[r2SCAN] regular gallium-oxygen bond near the interface of amorphous HfO2 on amorphous InGa3Zn2O8, 2.2 Å into the amorphous InGa3Zn2O8 from interface 1, total charge 0, reaction: Ga-O + H2 → Ga-H + H-O (remark: one path at one site in one model; the bonds that change differ from those named; not checked against measurements): forward activation energy = 1.38 eV, activation energy of the reverse reaction = 1.40 eV, reaction energy ΔEr (EFS − EIS) = -0.03 eV
[HISS] Si dangling bond (backed by three O) near the interface of SiO2 on Si(001) under 1.5% biaxial tension, 3.6 Å into the amorphous SiO2 from interface 2, total charge 0, reaction: Si• + H2 → Si-H + H (remark: one path at one site in one model; the same calculation in HSE06 missed its lab check): forward activation energy = 0.48 eV, activation energy of the reverse reaction = 0.24 eV, reaction energy ΔEr (EFS − EIS) = 0.24 eV
[RPBE] near-interface V_O, a-Al2O3 on bixbyite In2O3(001), 0.1 Å into the bixbyite In2O3 from interface 2, total charge 0, reaction: the O vacancy + H2 → 2 H on its cations (remark: one path at one site in one model; may include a change elsewhere in the stack; more than one step, with one saddle converged; not checked against measurements): forward activation energy = 0.65 eV, activation energy of the reverse reaction = 1.37 eV
[r2SCAN] host-network oxygen near the interface of a-InGaZnO4 covered by a-SiO2 (model 2), 6.4 Å into the amorphous InGaZnO4 from interface 2, total charge +1, reaction: O-H → H on another O, sought towards the channel's middle (remark: one path at one site in one model; may include a change elsewhere in the stack; not checked against measurements): forward activation energy = 0.14 eV
[HISS] Si dangling-bond centre with three Si neighbours near the interface of SiO2 and Si0.75Ge0.25(001) strained to Si, 0.8 Å into the Si0.75Ge0.25 from interface 2, total charge 0, reaction: Si-H → bare Si + H in a nearby bond (remark: one path at one site in one model; more than one step, with one saddle converged; the same calculation in HSE06 missed its lab check): forward activation energy = 2.74 eV
[r2SCAN] regular silicon-oxygen bond near the interface of amorphous La2O3 on amorphous SiO2, 2.7 Å into the amorphous SiO2 from interface 1, total charge 0, reaction: Si-O + a free H atom → Si• + H-O (remark: one path at one site in one model; an end point may not be fully relaxed; may include a change elsewhere in the stack; more than one step, with one saddle converged; the path dips below its start; not checked against measurements): forward activation energy = 0.12 eV
[HSE06] O vacancy near the amorphous Al2O3/amorphous InGaZnO4 interface, 0.4 Å into the amorphous Al2O3 from interface 2, total charge +2, reaction: H in the O vacancy + H on a nearby anion → the vacancy + H2 (remark: one path at one site in one model; not checked against measurements): forward activation energy = 1.62 eV, activation energy of the reverse reaction = 0.15 eV, reaction energy ΔEr (EFS − EIS) = 1.46 eV
[HSE06] Si dangling-bond defect of the N_2O≡Si type near the interface of Si2N2O on Si(001), 3.4 Å into the amorphous Si2N2O from interface 2, total charge 0, reaction: Si-H → bare Si + H on a nearby anion (remark: one path at one site in one model; a route with other bond changes is lower; not checked against measurements): forward activation energy = 2.94 eV, activation energy of the reverse reaction = 0.36 eV
[HISS] a Si dangling bond (backed by two N and one O) near the interface of Si4O5N2 on Si(001), 1.9 Å into the amorphous Si4O5N2 from interface 1, total charge 0, reaction: Si-H + H′2 → Si-H′ + HH′ (remark: one path at one site in one model; not checked against measurements): forward activation energy = 2.92 eV, activation energy of the reverse reaction = 2.94 eV, reaction energy ΔEr (EFS − EIS) = -0.02 eV
[HSE06] a Si dangling bond (backed by two Si and one O) near the interface of HfO2/SiO2 on Si(001), 0.5 Å into the Si from interface 4, the lower (001) face of Si against SiO2, total charge 0, reaction: Si-H → bare Si + H on a nearby anion (remark: one path at one site in one model; this method missed its lab check): forward activation energy = 2.64 eV
[r2SCAN] Si dangling bond backed by two C and one N near the nitrided SiO2/4H-SiC(11-20) interface, 0.6 Å into the 4H-SiC from interface 1, total charge 0, reaction: Si-H + HF → Si-F + H2 (remark: one path at one site in one model; not checked against measurements): forward activation energy = 1.21 eV
[r2SCAN] near-interface N vacancy in Al2O3/GaN(0001), 1.5 Å into the GaN from interface 1, the Ga face, (0001), of GaN against Al2O3, total charge +1, reaction: the N vacancy + H2 → 2 H on its cations (remark: one path at one site in one model; not checked against measurements): forward activation energy = 0.81 eV, activation energy of the reverse reaction = 1.79 eV, reaction energy ΔEr (EFS − EIS) = -0.98 eV
[r2SCAN+rVV10] regular zinc-oxygen bond near the interface of amorphous Al2O3 on amorphous InGaZn4O7, 0.1 Å into the amorphous InGaZn4O7 from interface 2, total charge 0, reaction: Zn-O + H2 → Zn-H + H-O (remark: one path at one site in one model; not checked against measurements): forward activation energy = 0.91 eV, activation energy of the reverse reaction = 0.96 eV, reaction energy ΔEr (EFS − EIS) = -0.05 eV
[r2SCAN] an O vacancy near the interface of amorphous ZrO2 on amorphous Al2O3, 0.1 Å into the amorphous Al2O3 from interface 1, total charge +1, reaction: H in the O vacancy → the vacancy + H on a nearby anion (remark: one path at one site in one model; an end point may not be fully relaxed; the reactants have a lower arrangement; not checked against measurements): forward activation energy = 2.06 eV, reaction energy ΔEr (EFS − EIS) = 1.46 eV
[r2SCAN+rVV10] threefold-coordinated Si atom with one dangling bond and three N neighbours, near the interface between Si3N4 and the polar faces of GaN, 1.0 Å into the amorphous Si3N4 from interface 2, the N face, (000-1), of GaN against Si3N4, total charge 0, reaction: Si-H + H′2 → Si-H′ + HH′ (remark: one path at one site in one model; not checked against measurements): forward activation energy = 1.74 eV, activation energy of the reverse reaction = 2.47 eV, reaction energy ΔEr (EFS − EIS) = -0.72 eV
[HSE06] •N≡Ga3 center near the SiO2 interface with polar GaN surfaces, 0.8 Å into the GaN from interface 2, the N face, (000-1), of GaN against SiO2, total charge 0, reaction: N-H → bare N + H on a nearby anion (remark: one path at one site in one model; not checked against measurements): forward activation energy = 1.40 eV, activation energy of the reverse reaction = 0.15 eV, reaction energy ΔEr (EFS − EIS) = 1.26 eV
[HSE06] non-defect O atom near the interface of a-In3GaZn2O8 with an a-Al2O3 overlayer, 4.2 Å into the amorphous In3GaZn2O8 from interface 2, total charge +1, reaction: O-H → H on another O, sought towards the channel's middle (remark: one path at one site in one model; not checked against measurements): forward activation energy = 0.21 eV
[RPBE] a regular Zn-O bond near the interface of amorphous HfO2 on amorphous InGaZnO4, 0.4 Å into the amorphous HfO2 from interface 1, total charge 0, reaction: Zn-O + H2O → Zn-OH + H-O (remark: one path at one site in one model; not checked against measurements): forward activation energy = 1.15 eV, activation energy of the reverse reaction = 1.19 eV, reaction energy ΔEr (EFS − EIS) = -0.03 eV
[r2SCAN] dangling bond on a germanium atom with two Ge and one O nearest neighbors, in the vicinity of the GeO2/Ge(001) interface, 0.9 Å into the Ge from interface 1, total charge +1, reaction: Ge-H + H on an anion → bare Ge + H2 (remark: one path at one site in one model; the reactants have a lower arrangement; not checked against measurements): forward activation energy = 0.82 eV, reaction energy ΔEr (EFS − EIS) = 0.70 eV
[HSE06] Si DB with Si_2O backbonding near the interface of Hf0.5Zr0.5O2/SiO2/Si(001), 0.6 Å into the Si from interface 1, the upper (001) face of Si against SiO2, total charge 0, reaction: Si• + H2 → Si-H + H (remark: one path at one site in one model; the released atom ends up bonded, not free; this method missed its lab check): forward activation energy = 0.87 eV, activation energy of the reverse reaction = 0.73 eV, reaction energy ΔEr (EFS − EIS) = 0.14 eV
[HISS] non-defect O atom near the interface of a-In2O3 with an a-HfO2 overlayer, 0.3 Å into the amorphous In2O3 from interface 2, total charge +1, reaction: O-H → H on another O, sought towards the channel's middle (remark: one path at one site in one model; not checked against measurements): forward activation energy = 0.51 eV, activation energy of the reverse reaction = 0.70 eV, reaction energy ΔEr (EFS − EIS) = -0.19 eV
[HSE06] an O vacancy near the interface of amorphous HfO2 on amorphous InGaZn4O7, 0.2 Å into the amorphous HfO2 from interface 1, total charge +1, reaction: H in the O vacancy → the vacancy + H on a nearby anion (remark: one path at one site in one model; not checked against measurements): forward activation energy = 2.22 eV
[HSE06] •N≡Ga3 center near the Si3N4 interface with polar Al0.25Ga0.75N surfaces, 0.9 Å into the Al0.25Ga0.75N from interface 2, the N face, (000-1), of Al0.25Ga0.75N against Si3N4, total charge 0, reaction: N• + H2 → N-H + H (remark: one path at one site in one model; the released atom ends up bonded, not free; the start is hardly a minimum; not checked against measurements): forward activation energy = 0.03 eV, reaction energy ΔEr (EFS − EIS) = -1.15 eV
[r2SCAN+rVV10] regular gallium-oxygen bond near the interface of amorphous Al2O3 on amorphous InGa3Zn2O8, 0.9 Å into the amorphous InGa3Zn2O8 from interface 2, total charge 0, reaction: Ga-O + H2 → Ga-H + H-O (remark: one path at one site in one model; not checked against measurements): forward activation energy = 0.98 eV, activation energy of the reverse reaction = 0.29 eV, reaction energy ΔEr (EFS − EIS) = 0.69 eV
[HISS] normal As-As bond close to the interface between Al2O3 and the As-terminated In0.5Ga0.5As(001) surface, 1.2 Å into the In0.5Ga0.5As from interface 2, the lower As-terminated (001) face of In0.5Ga0.5As against Al2O3, total charge 0, reaction: As-As + H2 → As-H + H-As (remark: one path at one site in one model; a higher saddle may be missing; more than one step, with one saddle converged; not checked against measurements): forward activation energy = 0.76 eV, activation energy of the reverse reaction = 0.99 eV
[RPBE] dangling bond of N3≡Ga• type near the GaN(0001)/Al2SiO5 interface, 0.9 Å into the GaN from interface 1, the Ga face, (0001), of GaN against Al2SiO5, total charge 0, reaction: Ga• + H2 → Ga-H + H (remark: one path at one site in one model; the released atom ends up bonded, not free; not checked against measurements): forward activation energy = 0.67 eV